Simulation summary

Within HSE06, PtCo3Ge4 (space group C2/m, #12) is found to have a formation energy of -0.06 eV/atom.